Simulation summary

rhombohedral Au3Rb2CsSb2 [R-3m]
functional: MS0
directional harmonic mean hole mass ⟨1/mh*⟩⁻¹: 0.469 m₀

LiZrNO [P-6m2]
functional: DFT-PBEsol
directional harmonic mean hole mass ⟨1/mh*⟩⁻¹: 1.238 m₀
GH: 64.30 GPa
VRH-averaged elastic modulus E: 171.0 GPa
elastic stiffness c11: 223.3 GPa
elastic stiffness c12: 176.0 GPa

monoclinic Rb2FrI2Br [Cm]
functional: HLE16
remark: doubtful
directional harmonic mean hole mass ⟨1/mh*⟩⁻¹: 4.165 m₀

CsIF6 [R-3]
functional: DFT-PBEsol
remark: doubtful
directional harmonic mean hole mass ⟨1/mh*⟩⁻¹: 3.970 m₀